Simulation summary

Randomly placed Si vacancies in OsSi [Pm-3m] (6.1 per 100 lattice sites, or 12% of the Si sites, atoms at rest, averaged over directions) was studied in LDA + Kubo-Greenwood on PBEsol geometries (remark: not checked against measurements; spin-orbit coupling, which is left out, would probably raise it), where its residual resistivity ρ0 equals 26.1 micro-ohm cm and its residual electrical resistivity normalized by defect concentration equals 4.3 μΩ cm per % of sites.

Randomly placed Al atoms on Ir sites in IrAl [Pm-3m] (2.8 per 100 lattice sites, or 6% of the Ir sites, atoms at rest, averaged over directions) was studied in r2SCAN + Kubo-Greenwood on PBEsol geometries (remark: not checked against measurements; over 15% unsure, as the sampled cells differ; the extrapolation to zero broadening is over 20% unsure; spin-orbit coupling, which is left out, would probably raise it), where its residual resistivity ρ0 equals 46.9 micro-ohm cm and its residual electrical resistivity normalized by defect concentration equals 17 μΩ cm per % of sites.

Randomly distributed substitutional Si on Sc sites in orthorhombic ScSi (scandium monosilicide) [#63] (6.2 defects per 100 lattice sites, i.e. 12% of the Sc sublattice, static lattice, directionally averaged) was studied in LDA + Kubo-Greenwood on PBEsol geometries (remark: not checked against measurements; many defects may have changed form on relaxing), where its residual resistivity ρ0 equals 101 micro-ohm cm and its residual electrical resistivity normalized by defect concentration equals 16 μΩ cm per % of sites.

Randomly distributed substitutional Si on Hf sites in orthorhombic HfSi2 (hafnium disilicide) [#63] (5.9 defects per 100 lattice sites, i.e. 18% of the Hf sublattice, static lattice, directionally averaged) was studied in LDA + Kubo-Greenwood on PBEsol geometries (remark: not checked against measurements; many defects may have changed form on relaxing), where its residual resistivity ρ0 equals 139 micro-ohm cm and its residual electrical resistivity normalized by defect concentration equals 24 μΩ cm per % of sites.

Within r2SCAN + Kubo-Greenwood on PBEsol geometries, amorphous Ni2Al3 (melt-quenched, atoms at rest) (remark: this method missed its lab check on glasses; a learned potential made the glass) is found to have a residual resistivity ρ0 of 115 micro-ohm cm.

Randomly placed Ge atoms on Si sites in NiSi2 [Fm-3m] (2.9 per 100 lattice sites, or 4% of the Si sites, atoms at rest, averaged over directions) was studied in PBEsol + Kubo-Greenwood (remark: not checked against measurements; the extrapolation to zero broadening is over 20% unsure; may be somewhat high, as the method gives the perfect crystal a resistivity too), where its residual resistivity ρ0 equals 4.7 micro-ohm cm and its residual electrical resistivity normalized by defect concentration equals 1.6 μΩ cm per % of sites.

Within LDA + Kubo-Greenwood on PBEsol geometries, antisite disorder in Os2Al3 [I4/mmm] (long-range order parameter 0.00, where 1 is ordered and 0 random, begun with parallel moments, atoms at rest, averaged over directions, two spin channels in parallel) (remark: not checked against measurements; spin mixing could raise it; the lattice partly rebuilt itself on relaxing; a cell changed shape, which a film might not allow) is found to have a residual resistivity ρ0 of 276 micro-ohm cm.

HfN with an amorphous structure (quenched from the liquid, stationary atoms) was studied in LDA + Kubo-Greenwood on PBEsol geometries (remark: the same calculation in r2SCAN missed its lab check on glasses; the true value may be far higher, owing to localization; a learned potential made the glass), where its residual resistivity ρ0 equals 382 micro-ohm cm.

Randomly distributed N vacancies in cubic TaN (tantalum mononitride) [#225] (5.8 defects per 100 lattice sites, i.e. 12% of the N sublattice, static lattice, directionally averaged) was studied in r2SCAN + Kubo-Greenwood on PBEsol geometries (remark: not checked against measurements; may be somewhat high, as the method gives the perfect crystal a resistivity too; the perfect host distorts too; part may come from the host's own distortion), where its residual resistivity ρ0 equals 99.9 micro-ohm cm and its residual electrical resistivity normalized by defect concentration equals 17 μΩ cm per % of sites.

Randomly distributed substitutional Ti on Ta sites in trigonal Ta2N (ditantalum nitride) [#164] (12.1 defects per 100 lattice sites, i.e. 18% of the Ta sublattice, static lattice, directionally averaged) was studied in PBEsol + Kubo-Greenwood (remark: not checked against measurements; the extrapolation to zero broadening is over 20% unsure), where its residual resistivity ρ0 equals 9.2 micro-ohm cm and its residual electrical resistivity normalized by defect concentration equals 0.76 μΩ cm per % of sites.

O atoms randomly occupying interstitial sites in cubic RuSi (ruthenium monosilicide) [#221] (concentration of 11.8 per 100 host sites, no thermal vibrations, isotropic average) was studied in r2SCAN + Kubo-Greenwood on PBEsol geometries (remark: not checked against measurements; the true value may be far higher, owing to localization; many defects may have changed form on relaxing; a cell changed shape, which a film might not allow), where its residual resistivity ρ0 equals 399 micro-ohm cm and its residual electrical resistivity normalized by defect concentration equals 34 μΩ cm per % of sites.

Within PBEsol + Kubo-Greenwood, amorphous Ru65C35 (melt-quenched, atoms at rest) (remark: the same calculation in r2SCAN missed its lab check on glasses; some light atoms bonded to each other; not fully relaxed; a learned potential made the glass) is found to have a residual resistivity ρ0 of 131 micro-ohm cm.

Within LDA + Kubo-Greenwood on PBEsol geometries, O atoms randomly occupying interstitial sites in cubic Mo (molybdenum) [#229] (concentration of 3.0 per 100 host sites, no thermal vibrations, isotropic average) (remark: not checked against measurements) is found to have a residual resistivity ρ0 of 21.5 micro-ohm cm and a residual electrical resistivity normalized by defect concentration of 7.2 μΩ cm per % of sites.

C atoms randomly occupying interstitial sites in orthorhombic TiSi2 (titanium disilicide) [#70] (concentration of 6.2 per 100 host sites, no thermal vibrations, isotropic average) was studied in LDA + Kubo-Greenwood on PBEsol geometries (remark: not checked against measurements; a cell changed shape, which a film might not allow), where its residual resistivity ρ0 equals 130 micro-ohm cm and its residual electrical resistivity normalized by defect concentration equals 21 μΩ cm per % of sites.

Within LDA + Kubo-Greenwood on PBEsol geometries, O atoms randomly occupying interstitial sites in cubic W (tungsten) [#229] (concentration of 12.0 per 100 host sites, no thermal vibrations, isotropic average) (remark: not checked against measurements; spin-orbit coupling, which is left out, would probably raise it; not fully relaxed) is found to have a residual resistivity ρ0 of 87.9 micro-ohm cm and a residual electrical resistivity normalized by defect concentration of 7.3 μΩ cm per % of sites.

Randomly placed Al atoms on Zr sites in ZrAl [Cmcm] (6.2 per 100 lattice sites, or 12% of the Zr sites, atoms at rest, averaged over directions) was studied in PBEsol + Kubo-Greenwood (remark: not checked against measurements), where its residual resistivity ρ0 equals 140 micro-ohm cm and its residual electrical resistivity normalized by defect concentration equals 22 μΩ cm per % of sites.